Calculated properties

ScN (Fm-3m, cubic) (in shear on (111) along [11-2], other stresses relaxed) was studied in DFT-PBEsol (remark: the same calculation in r2SCAN missed its lab check; in r2SCAN an instability sets in before the peak), where its ideal shear strength (first peak of the true stress) equals 43.3 GPa.
Within ωB97M-V/SMD//B3LYP-D4, the aqueous cleavage of the Si-C bond of SiF3-C≡CH (a cluster model of a low-k film, as made or after a plasma) by water (3 further explicit waters, in pure water, associative path) (remark: this method missed its lab check; the change with temperature is unreliable) is found to have a Gibbs energy barrier at 80 °C (largest rise from the reactants or any minimum reached first) of 85.8 kJ/mol, a log10 of the Eyring rate per bond in s⁻¹ (80 °C, in pure water) of 0.2, a Gibbs energy barrier at 160 °C (largest rise from the reactants or any minimum reached first) of 98.2 kJ/mol and a log10 of the Eyring rate per bond in s⁻¹ (160 °C, in pure water) of 1.1.
An O atom (bonded to 4 In; 3.52 Å from the defect) at interstitial H (charge +1; as a hydroxyl; nearest metals Zn at 2.4 Å, In at 2.5 Å, Zn at 2.7 Å, In at 2.8 Å and Ga at 2.8 Å) in amorphous In-Ga-Zn-O (In:Ga:Zn = 3:1:2) was studied in DFT-r2SCAN (remark: such values missed their lab check; a learned potential made the glass), where its quadrupole coupling C_Q of ¹⁷O equals 2.96 MHz and its field-gradient asymmetry η equals 0.66.
Within HSE06 on r2SCAN geometries, an O atom (neighbours Ga at 1.85 Å (which has 4 O), Zn at 1.87 Å (3 O), Zn at 1.96 Å (4 O); 2.86 Å from the defect) at an O vacancy holding one H (charge +1; as H on metal; the missing O was bonded to 2 Ga and 1 Zn; nearest metals Ga at 2.1 Å, Zn at 2.4 Å, Ga at 2.5 Å, Ga at 2.6 Å and Zn at 3.2 Å) in amorphous ternary oxide containing gallium and zinc in a mole ratio of 2 to 1 (remark: such values missed their lab check; a learned potential made the glass) is found to have a quadrupole coupling C_Q of ¹⁷O of 6.07 MHz and a field-gradient asymmetry η of 0.37.
regular bond between two germanium atoms near the Ge(001)/GeO2 interface (1.1 Å into the Ge from interface 1, total charge 0, reaction: Ge-Ge + HCl → Ge-Cl + H-Ge) was studied in r2SCAN+rVV10 (remark: one path at one site in one model; may include a change elsewhere in the stack; an end point may not be fully relaxed; the path dips below its end; not checked against measurements), where its reverse barrier equals 0.53 eV and its reaction energy (final less initial state) equals 1.29 eV.
Within r2SCAN-D4//ωB97X-D3(BJ), the reactant complex (RC) for the ligand-exchange reaction Hf(C2H5)F3 + Zn(C2H5)2 → Hf(C2H5)2F2 + Zn(C2H5)F in the gas phase (singlet) (remark: not checked against measurements) is found to have an enthalpy at 298 K relative to the separated reactants of -26.5 kJ/mol.
the surface step Al(C2H5)3* + CuCl* → Al(C2H5)3Cl* + Cu* on the Al/Cu-terminated (001) surface of η2-CuAl, indexed with b < c < a was studied in rev-vdW-DF2 (remark: this method missed its lab check; only an estimate, as no saddle converged), where its activation barrier from the separately adsorbed reactants equals 0.77 eV.
The reaction O-Ga(NMe2)2* + H2O → O-Ga(NMe2)(OH)* + HNMe2 (co-reactant's ligand exchange; following O-H* + Ga(NMe2)3 → O-Ga(NMe2)2* + HNMe2; the grafted Ga is bonded to one O and one OH of the surface) on hydroxylated β-Ga2O3(010) with 5.8 terminal and 5.8 bridging OH/nm² (1.37 nm² cell) was studied in HSE06-D3(BJ)//r2SCAN+rVV10 (remark: r2SCAN+rVV10 missed its lab check on barriers; a higher saddle may lie on the way; the saddle covers only a later part of the step), where its activation barrier (from the adsorbed state) equals 0.65 eV and its transition-state energy (relative to the separated reactants) equals -0.19 eV.
Within rev-vdW-DF2, CHCHCCHCHC* → CHCHCCH* + CHC* on Rh(100) is found to have a C-C distance in the transition state (breaking bond) of 1.95 Å, a magnitude of the transition state's imaginary frequency (rigid slab) of 318 cm-1, a net Bader charge on the adsorbate in the transition state of -0.94 e and a zero-point correction to the forward barrier of -0.09 eV.
Within DFT-r2SCAN, a recoiling Si atom in SiC (P63mc) (4H polytype, on one of the polytype's inequivalent sites, bonded to 4 C, 192-atom cell at 0 K, kicked along [1 -0.61 -0.39 0.7], 33° from pointing at a bonded neighbour, on a line that passes 0.7 Å from the Si atom 3.0 Å ahead, one trajectory after a recoil of 81 eV) (remark: not checked against measurements) is found to have an energy stored in the relaxed damage of 6.46 eV.
β-Ga2O3 (C2/m) with Se on 5.56% of the O sites (3.2×10²¹ cm⁻³) (periodic array of neutral dopants, site beside 3 Ga (1 of them tetrahedral), at the undoped r2SCAN lattice, no spin-orbit coupling) was studied in LAK on r2SCAN geometries (remark: not checked against measurements; the valence band edge is ill-defined), where its calculated mean energy of the second-lowest impurity band in the gap (above the valence band edge) equals 0.64 eV, its calculated bottom of the second-lowest impurity band in the gap (above the valence band edge) equals 0.43 eV, its calculated top of the second-lowest impurity band in the gap (above the valence band edge) equals 0.85 eV, its filling of the second-lowest impurity band in the gap equals 100 %, its share on Se of the second-lowest impurity band in the gap equals 35 % and its share on Se's neighbors of the second-lowest impurity band in the gap equals 11 %.
Within HISS, aluminum substituting for scandium (Al(Sc)) in cubic Sc2O3 (Ia-3, cubic) (on the Sc site with 6 O neighbours at a mean 2.12 Å, net spin 0 μB at charge 0 and 1 μB at charge -1) (remark: from an extrapolated curve; such values missed their lab check) is found to have a relaxation energy (charge -1, from the geometry of charge 0) of 1.33 eV and a Huang Rhys factor (charge -1, from the geometry of charge 0) of 27.
Within DFT-PBEsol, an atom of phosphorus replacing scandium at the coincidence interface joining the (111) face of Al3Sc to the (0001) face of titanium (one solute atom per 0.87 nm², matched at 1:4 surface cells, rotated by 0°, Ti strained by -1.6% and -1.6%) (remark: not checked against measurements; an idealized interface, with no sites tried inside the Ti) is found to have a segregation energy from a substitutional site in bulk Al3Sc (negative if bound) (most stable site) of -2.12 eV.
Within ωB97M-V//r2SCAN+rVV10, Ta(NMe2)5 adsorbed on bare monoclinic HfO2(001) (coverage 0.95 per nm², intact) (remark: not checked against measurements; partly dissociated, with a bond stretched by over 18%; the clean slab may have lower forms; at best metastable, as a reacted form is lower in r2SCAN+rVV10) is found to have an adsorption energy (negative if bound) of -2.91 eV.
Within HSE06 ΔSCF on r2SCAN+rVV10 geometries, an N atom (in C4H12NO3Si; bonded to 2 C and Si; accepting an H bond from O) of the adsorbed product of the step O-SiH2(NEt2)* + O3 → O-SiH(NEt2)(OOOH)* (earlier: SiH2(NEt2)2 binds at O-H and loses NEt2 as HNEt2) on (101) surface of α-cristobalite SiO2 with a single-silanol density of 4.9 nm⁻² (coverage 0.61 per nm²) (remark: not checked against measurements; the product may have lower forms) is found to have a core-level N 1s binding-energy shift (relative to N bonded to 2 C and Si in gaseous SiH2(NEt2)2) of 0.88 eV.
Hf replacing Zn near the interface of an amorphous HfO2 layer on amorphous InGaZn4O7 (2.1 Å into the amorphous InGaZn4O7 from interface 1, at a site bonded to 4 O, Fermi level at the VBM of amorphous InGaZn4O7, against hcp Hf and hcp Zn) was studied in DFT-HSE06 (remark: one site in one model; not converged with the cell's size; a hybrid's energy for a metal is a doubtful reference; not checked against measurements), where its formation energy (charge +2) equals -10.74 eV.